DFT results

## hydroxylated (0001) surface of α-quartz SiO$_{2}$ with 9.7 geminal silanol groups nm⁻², etch step (*O)SiF3 + HF(g) + HF(g) → *OH + HF(g) + SiF4(g) (HF breaking the last Si-O back bond, with a second HF as the proton's relay; once the site has reacted with 1 HF), 1.44 nm² supercell
HSE06-D3(BJ)//r2SCAN+rVV10 results
remark: r2SCAN+rVV10 missed its lab check on barriers; a higher saddle may lie on the way; other bonds change too; the saddle covers only a later part of the step; the saddle covers only part of the step
reverse activation energy from an intermediate: 0.59 eV